Calculated properties

r2SCAN ΔSCF on r2SCAN+rVV10 geometries gives a Cl atom (bonded to Al) of intact adsorbed AlCl3 on clean Ru(0001) (coverage 0.99 per nm²) (remark: its lab check passed, but had no case like this; at best metastable, as a reacted form is lower) a binding energy of the Cl 2p3/2 photoemission line (zero at the Fermi level, calibrated using one measured line) of 198.22 eV.

HSE06 ΔSCF on r2SCAN+rVV10 geometries predicts that a Cl atom (in ClH3MoO3; bonded to Mo) of the adsorbed product of the step O-MoCl2(OH)2* + H2O → O-MoCl(OH)3* + HCl (earlier: MoCl5 binds at O-H and loses Cl as HCl, then H2O replaces the grafted group's Cl with OH, releasing HCl (twice)) on (101) face of alpha-cristobalite SiO₂ carrying 4.9 hydroxyls per square nanometre as single silanols (coverage 0.61 per nm²) (remark: its lab check passed, but had no case like this; the product may have lower forms) has an EB(Cl 2p3/2) (adsorbate-free surface E_vac = 0, calibrated to one experimental line) of 204.09 eV.